Calculated properties

We ran r2SCAN+rVV10 with HSE06 band edges on a Se-on-Zn antisite in ordered Hg₀.₅Zn₀.₅Se (Pna2₁) (in the growth regime where the defect forms most readily) and found that its formation energy with Fermi level at valence band top (charge +2) is 0.77 eV, its formation energy with Fermi level at valence band top (charge +1) is 1.04 eV, its formation energy with Fermi level at valence band top (charge 0) is 1.39 eV, its formation energy with Fermi level at valence band top (charge -1) is 2.59 eV and its formation energy with Fermi level at valence band top (charge -2) is 3.67 eV. When the (001) surface plane of YBiO₄ (P2/c) (outermost layer a half-occupied layer of O, subsurface a half-occupied layer of O, O and YBi, from the bulk band edges) is calculated with hybrid DFT (HSE06), the ionization energy is 8.7 eV. We ran RPA+ on r2SCAN's orbitals on migration of the Mn interstitial in zinc blende GaP (2+ charge state, unpaired electrons: 5) and found that its migration barrier (in all three dimensions) is 0.96 eV. When the (101) surface plane of Ag₆CrSiO₈ (I4₁/amd) (outermost layer O, subsurface 2 O and, on the other side, outermost layer O, subsurface 2 Ag and 2 O) is calculated with DFT (r2SCAN), the mean surface energy is 0.55 J/m² and the mean tensile surface stress averaged over directions is 1.1 N/m.